Computed values

SnSSe (P2/m), two-dimensional (2D) nanosheet, 2-layer; rev-vdW-DF2; valence band maximum below the vacuum level: 6.28 eV
TaAlCaO5 (C2/c), Cd_{Al}, 1/4 substitution; DFT-PBEsol; calculated width of the largest electronic gap close to E_F: 3.464 eV; calculated electronic gap between occupied and empty levels: 0.126 eV
CuPd2Sc, (100)-oriented film, thickness ≈ 10 Å, indexed as {110} in the underlying tetragonal cell, Mn substituted for the outermost Cu; DFT-PBEsol; magnetic moment: 0.42 μB per atom
Cu2RhSc (I4/mmm); r²SCAN-L (remark: doubtful: it includes the strain energy of another functional's geometry); heat of formation: -0.44 eV/atom